DFT results

Formula; Case; Theory; Remark; Result
amorphous HfO2 with 6.7 OH/nm²; "reaction [C5H13O2Si]* + Hf(MeCp)2Me(OMe) → Me* + [C5H13O2Si]Hf(MeCp)2(OMe)* (Hf(MeCp)2Me(OMe) = methoxo(methyl)bis(methylcyclopentadienyl)hafnium) at a full inhibitor layer of trimethoxy(propyl)silane (bound by Si(nPr)(OMe)3 + H* → SiC5H13O2* + CH4O; 2.5 per nm²), 1.19 nm² surface unit cell, gas-phase pressure of 10 Pa"; transition-state theory on optB88-vdW//r2SCAN+rVV10; "not checked against measurements; from a constrained structure, not a true saddle; one patch of a glass that a learned potential made; with estimated vibrations"; "Arrhenius activation energy referenced to the adsorbed state at 250 °C 3.40 eV; log10 k_fwd (k_fwd in s⁻¹, adsorbed reactant) at 250 °C -21.9; log10 of the reaction probability at 250 °C -31.2"
amorphous SiO2 with 4.1 OH/nm²; "reaction Ru(tmm)(CO)3 → Ru(tmm)(CO)2* + CO (Ru(tmm)(CO)3 = tricarbonyl(trimethylenemethane)ruthenium) at a full inhibitor layer of HCOOH (bound by HCOOH + OH* → CHO2* + H2O; 4.1 per nm²), 1.45 nm² surface unit cell, gas-phase pressure of 10 Pa"; transition-state theory on HSE06-D3(BJ)//r2SCAN+rVV10; "not checked against measurements; an unconfirmed saddle; one patch of a glass that a learned potential made; the slab has a lower form; with estimated vibrations"; "Arrhenius activation energy referenced to the adsorbed state at 250 °C 1.80 eV; log10 k_fwd (k_fwd in s⁻¹, adsorbed reactant) at 250 °C -5.4; log10(k_−1/s⁻¹) for the reverse step at 250 °C 11.2; log10 of the reaction probability at 250 °C -18.4"
amorphous Si3N4 with 4.3×10¹⁴ cm⁻² NH2 and 4.3×10¹⁴ cm⁻² NH; "reaction [C4H11O3Si]* + Ru(tmm)(CO)3 → [C4H11O3Si]Ru(tmm)(CO)2* + CO (Ru(tmm)(CO)3 = tricarbonyl(trimethylenemethane)ruthenium) at a full inhibitor layer of butyltrihydroxysilane (bound by Si(nBu)(OH)3 + NH2* → SiC4H11O3* + NH3; 3.4 per nm²), less one molecule per cell,, 1.16 nm² surface unit cell, gas-phase pressure of 10 Pa"; transition-state theory on ωB97M-V//r2SCAN+rVV10; "not checked against measurements; its edge-sharing tetrahedra may be unusually reactive; one patch of a glass that a learned potential made; the reference layer relaxed to a lower form; the slab has a lower form; with estimated vibrations"; "Arrhenius activation energy referenced to the adsorbed state at 250 °C 1.77 eV; log10 k_fwd (k_fwd in s⁻¹, adsorbed reactant) at 250 °C -3.6; log10(k_−1/s⁻¹) for the reverse step at 250 °C 8.6; log10 of the reaction probability at 250 °C -14.5"
bare TiN(100) surface; "reaction Ru(dmbd)(CO)3 → Ru(dmbd)(CO)2* + CO* (Ru(dmbd)(CO)3 = tricarbonyl(2,3-dimethylbutadiene)ruthenium) at a full inhibitor layer of butanal (bound by butanal → C4H7O* + ½ H2; 5.6 per nm²), less one molecule per cell,, 1.78 nm² surface unit cell, gas-phase pressure of 10 Pa"; transition-state theory on rev-vdW-DF2//r2SCAN+rVV10; "not checked against measurements; a higher saddle may lie on the way; a spectator ligand has slipped on or left its metal; from a constrained structure, not a true saddle; its electronic state is in doubt; with estimated vibrations"; "Arrhenius activation energy referenced to the adsorbed state at 250 °C 2.20 eV; log10 k_fwd (k_fwd in s⁻¹, adsorbed reactant) at 250 °C -9.4; log₁₀ of the forward reaction rate per surface site (s⁻¹) at 250 °C, back reaction ignored -20.4"
bare W(110); "reaction Mo(cht)(CO)3 → Mo(cht)(CO)2* + CO* (Mo(cht)(CO)3 = tricarbonyl(cycloheptatriene)molybdenum) at a full inhibitor layer of 3-hexyne (bound by hexyne → C6H9* + ½ H2; 3.4 per nm²), less one molecule per cell,, 1.48 nm² cell, gas at 10 Pa"; transition-state theory on rev-vdW-DF2//r2SCAN+rVV10; "not checked against measurements; from a constrained structure, not a true saddle; the rate leaves out the wait in a deeper state, so may be far too fast; the top may be a constrained point on the way into the layer; with estimated vibrations"; "Arrhenius activation energy referenced to the adsorbed state at 250 °C 0.61 eV; log10 k_fwd (k_fwd in s⁻¹, adsorbed reactant) at 250 °C 7.6; log10 of the reaction probability at 250 °C -6.9"
amorphous Al2O3 with 7.2 OH/nm²; reaction O-H* + RuCpEt(CO)2 → O-RuEt(CO)2* + CpH (RuCpEt(CO)2 = dicarbonyl(cyclopentadienyl)(ethyl)ruthenium), 1.11 nm² surface unit cell, gas-phase pressure of 10 Pa; transition-state theory on HSE06-D3(BJ)//r2SCAN+rVV10; "r2SCAN+rVV10 missed its lab check on sticking probabilities; a higher saddle may lie on the way; includes a surface proton's move; one patch of a glass that a learned potential made; the slab has a lower form"; "Arrhenius activation energy referenced to the adsorbed state at 250 °C 1.28 eV; log10 k_fwd (k_fwd in s⁻¹, adsorbed reactant) at 250 °C 0.4"
bare molybdenum(110); "reaction Si(nPr)(OMe)3 → SiC5H13O2* + CH2O* + H* (in which further bonds part too; Si(nPr)(OMe)3 = trimethoxy(propyl)silane), 1.12 nm² surface unit cell, gas-phase pressure of 10 Pa"; transition-state theory on optB88-vdW//r2SCAN+rVV10; "r2SCAN+rVV10 missed its lab check on sticking probabilities; the adsorbed molecule has a nearly broken bond; with estimated vibrations"; "Arrhenius activation energy referenced to the adsorbed state at 250 °C 0.38 eV; log10 k_fwd (k_fwd in s⁻¹, adsorbed reactant) at 250 °C 9.6"
amorphous Ta2O5 with 4.7 OH/nm²; "reaction [C6H6N]* + MoCl5 → Cl* + [C6H6N]MoCl4 at a full inhibitor layer of aniline (bound by aniline + OH* → C6H6N* + H2O; 3.9 per nm²), less one molecule per cell,, 1.27 nm² surface unit cell, gas-phase pressure of 10 Pa"; transition-state theory on rev-vdW-DF2//r2SCAN+rVV10; "not checked against measurements; an unconfirmed saddle; one patch of a glass that a learned potential made; the adsorbed precursor is ionized, so this holds only at about one per cell; the slab has a lower form; with estimated vibrations"; "Arrhenius activation energy referenced to the adsorbed state at 400 °C 0.67 eV; log10 k_fwd (k_fwd in s⁻¹, adsorbed reactant) at 400 °C 7.0"
AlN(0001) with θ(NH2) = 0.75 and θ(NH3) = 0.25 per top-layer Al atom; reaction N-H* + Ru(EtCp)(dmpd) → N-Ru(EtCp)* + Hdmpd (Ru(EtCp)(dmpd) = (2,4-dimethylpentadienyl)(ethylcyclopentadienyl)ruthenium), 1.00 nm² surface unit cell, gas-phase pressure of 10 Pa; transition-state theory on optB88-vdW//r2SCAN+rVV10; "r2SCAN+rVV10 missed its lab check on sticking probabilities; a higher saddle may lie on the way; crowded by its periodic images; the polar slab has an unscreened field"; "Arrhenius activation energy referenced to the adsorbed state at 250 °C 2.56 eV; log10 k_fwd (k_fwd in s⁻¹, adsorbed reactant) at 250 °C -11.9; log10(k_−1/s⁻¹) for the reverse step at 250 °C 7.4; log10 of the reaction probability at 250 °C -21.2"
Si(110) surface with each topmost Si atom capped by one hydrogen atom; reaction Si-H* + SnCl4 → Si-Cl* + SnHCl3, 1.25 nm² surface unit cell, gas-phase pressure of 10 Pa; transition-state theory on optB88-vdW//r2SCAN+rVV10; r2SCAN+rVV10 missed its lab check on sticking probabilities; "Arrhenius activation energy referenced to the adsorbed state at 250 °C 1.23 eV; log10 k_fwd (k_fwd in s⁻¹, adsorbed reactant) at 250 °C 0.3; log10(k_−1/s⁻¹) for the reverse step at 250 °C -1.2; log10 of the reaction probability at 250 °C -12.2"
bare ruthenium(0001); "reaction Ru(tmm)(CO)3 → C7H5O3Ru* + H* (by C-H scission; Ru(tmm)(CO)3 = tricarbonyl(trimethylenemethane)ruthenium) at a full inhibitor layer of pyridine (bound by pyridine → pyridine*; 2.5 per nm²), 1.57 nm² surface unit cell, gas-phase pressure of 10 Pa"; transition-state theory on rev-vdW-DF2//r2SCAN+rVV10; "not checked against measurements; an unconfirmed saddle; the inhibitors move aside, over an unknown barrier; with estimated vibrations"; "Arrhenius activation energy referenced to the adsorbed state at 250 °C 1.21 eV; log10 k_fwd (k_fwd in s⁻¹, adsorbed reactant) at 250 °C 0.8; log10(k_−1/s⁻¹) for the reverse step at 250 °C 4.3; log10 of the reaction probability at 250 °C -12.7"
bare copper(111); "reaction HfCp(NMe2)3 → C11H22HfN3* + H* (by C-H scission; HfCp(NMe2)3 = (cyclopentadienyl)tris(dimethylamido)hafnium) at a full inhibitor layer of ethanethiol (bound by EtSH → C2H5S* + ½ H2; 6.1 per nm²), less one molecule per cell,, 1.48 nm² surface unit cell, gas-phase pressure of 10 Pa"; transition-state theory on rev-vdW-DF2//r2SCAN+rVV10; "not checked against measurements; the inhibitors move aside, over an unknown barrier; with estimated vibrations"; "Arrhenius activation energy referenced to the adsorbed state at 250 °C 1.51 eV; log10 k_fwd (k_fwd in s⁻¹, adsorbed reactant) at 250 °C -1.9; log10 of the reaction probability at 250 °C -16.5"